Within HSE06, Tl10Sr12O17 [P-3m1] is found to have a net spin moment of 0.00 μB/atom. RhAs [Pnma] was studied in r2SCAN+rVV10, where its modulus of elasticity in shear equals 71 GPa and its Young modulus equals 189 GPa.